Simulation summary

ωB97X-D3(BJ) gives the transition state of the gas-phase reaction Ru(tmm)(CO)2 + Si(OH)3(Si(OH)3) → Ru(Si(OH)3)2(tmm)(CO)2 (singlet path; second reactant: a molecular model of an oxygen vacancy, which is an Si-Si bond; surface modeled: silica; tmm: trimethylenemethane) a breaking Si–Si bond length of 2.35 Å, a Mayer bond order of the scissile Si–Si bond of 0.84, a Ru-Si distance (shorter forming bond) of 3.34 Å, a Ru-Si Mayer bond order (shorter forming bond) of 0.05, a Ru-Si distance (longer forming bond) of 3.39 Å and a Ru-Si Mayer bond order (longer forming bond) of 0.05. B3LYP-D4/C-PCM predicts that the intermediate in the aqueous oxidation of the Si-Si bond of SiHF-Si on an edge of a ten-atom cage cut from silicon and capped with H, as on a (100) face (a cluster model of silicon) by H2O2 (3 further explicit waters, etchant at 1 mol/L, multistep oxidation; at this point: adduct) has a Si–Si distance to the leaving group of 2.369 Å, an internuclear separation R(Si–O) of the new bond of 1.938 Å and an angle between the newly formed bond and the leaving-group bond of 86 degrees. B3LYP-D4/C-PCM gives the transition state in the aqueous oxidation of the Si-Si bond of SiH3-SiH3 (a cluster model of silicon) by peracetic acid (3 further explicit waters, etchant at 1 mol/L, one-step oxidation; at this point: 2 Si-O bonds form, Si-Si breaks, O-O breaks and H transfer) a Si–Si distance to the leaving group of 2.431 Å, a magnitude of the imaginary vibrational frequency of 519 cm^-1, a length of the forming Si–O bond of 2.619 Å and a ∠(incoming group···central atom–leaving group) of 43 degrees. B3LYP-D4/C-PCM gives the second transition state in the aqueous cleavage of the Si-Si bond of SiHF2-SiH3 (a cluster model of silicon) by HF2⁻ (3 further explicit waters, etchant at 1 mol/L, associative path; at this point: Si-F forms and H transfer) a Si–Si distance to the leaving group of 2.369 Å, a magnitude of the imaginary vibrational frequency of 187 cm^-1, a length of the forming Si–F bond of 2.233 Å and a ∠(incoming group···central atom–leaving group) of 83 degrees. B3LYP-D4/C-PCM predicts that the third transition state in the aqueous oxidation of the Si-Si bond of Si(SiH3)(OH)2-SiH3 (a cluster model of silicon) by H2O2 (3 further explicit waters, etchant at 1 mol/L, multistep oxidation; at this point: Si-O forms, Si-Si breaks, O-O breaks and 3 H transfers) has a Si–Si distance to the leaving group of 2.467 Å and a magnitude of the imaginary vibrational frequency of 374 cm^-1. B3LYP-D4/C-PCM predicts that the second transition state in the aqueous oxidation of the Si-Si bond of SiH(OSiH3)2-SiH3 (a cluster model of silicon's native oxide) by peracetic acid (3 further explicit waters, etchant at 1 mol/L, multistep oxidation; at this point: Si-O forms, Si-Si breaks, O-O breaks and 2 H transfers) has a Si–Si distance to the leaving group of 2.426 Å and a magnitude of the imaginary vibrational frequency of 443 cm^-1. B3LYP-D4/C-PCM predicts that the intermediate in the aqueous oxidation of the Si-Si bond of SiH-Si across the dimer of a nine-atom cage cut from Si(100) and capped with H (a cluster model of silicon) by H2O2 (3 further explicit waters, etchant at 1 mol/L, multistep oxidation; at this point: with the bond whole) has a Si–Si distance to the leaving group of 2.379 Å. B3LYP-D4/C-PCM gives the intermediate in the aqueous oxidation of the Si-Si bond of Si(SiH3)(OH)2-SiH3 (a cluster model of silicon) by HO2⁻ (3 further explicit waters, etchant at 1 mol/L, multistep oxidation; at this point: adduct) a Si–Si distance to the leaving group of 2.368 Å. B3LYP-D4/C-PCM gives the first transition state in the aqueous cleavage of the Si-Si bond of SiF3-Si(SiH3)3 (a cluster model of silicon) by water (3 further explicit waters, in pure water, associative path; at this point: Si-O forms and H transfer) a Si–Si distance to the leaving group of 2.348 Å, a magnitude of the imaginary vibrational frequency of 209 cm^-1, a length of the forming Si–O bond of 2.258 Å and a ∠(incoming group···central atom–leaving group) of 178 degrees. B3LYP-D4/C-PCM gives the first intermediate in the aqueous cleavage of the Si-Si bond of Si(SiH3)(CH3)(OH)-SiH3 (a cluster model of silicon with carbon) by OH⁻ (3 further explicit waters, etchant at 1 mol/L, associative path; at this point: adduct) a Si–Si distance to the leaving group of 2.360 Å. B3LYP-D4/C-PCM gives the intermediate in the aqueous cleavage of the Si-Si bond of Si(SiH3)F2-SiH3 (a cluster model of silicon) by HF with HCl (3 further explicit waters, etchant at 1 mol/L, its parts already together, associative path; at this point: adduct) a Si–Si distance to the leaving group of 2.351 Å. B3LYP-D4/C-PCM gives the second intermediate in the aqueous cleavage of the Si-Si bond of SiH2F-SiH3 (a cluster model of silicon) by F⁻ (3 further explicit waters, etchant at 1 mol/L, associative path; at this point: with the bond broken and a new group on the center) a Si–Si distance to the leaving group of 3.852 Å. B3LYP-D4/C-PCM predicts that the second intermediate in the aqueous cleavage of the Si-Si bond of SiH2(SiH3)-SiH3 (a cluster model of silicon) by water (helped by ethylenediamine) (3 further explicit waters, etchant at 1 mol/L, associative path; at this point: with the bond broken and a new group on the center) has a Si–Si distance to the leaving group of 6.294 Å, an internuclear separation R(Si–O) of the new bond of 1.656 Å and an angle between the newly formed bond and the leaving-group bond of 12 degrees. B3LYP-D4/C-PCM gives the intermediate in the aqueous cleavage of the Si-Si bond of Si(SiH3)2(OH)-SiH3 (a cluster model of silicon) by water (helped by HF) (3 further explicit waters, etchant at 1 mol/L, associative path; at this point: adduct) a Si–Si distance to the leaving group of 2.509 Å. B3LYP-D4/C-PCM gives the intermediate in the aqueous oxidation of the Si-Si bond of SiH(SiH3)F-SiH3 (a cluster model of silicon) by peracetic acid (3 further explicit waters, etchant at 1 mol/L, multistep oxidation; at this point: adduct) a Si–Si distance to the leaving group of 2.359 Å, an internuclear separation R(Si–O) of the new bond of 1.982 Å and an angle between the newly formed bond and the leaving-group bond of 91 degrees. B3LYP-D4/C-PCM gives the third transition state in the aqueous cleavage of the Si-Si bond of Si(OH)2-Si on an edge of a ten-atom cage cut from silicon and capped with H, as on a (100) face (a cluster model of silicon) by F⁻ (3 further explicit waters, etchant at 1 mol/L, associative path; at this point: H transfer) a Si–Si distance to the leaving group of 4.163 Å and a magnitude of the imaginary vibrational frequency of 1216 cm^-1.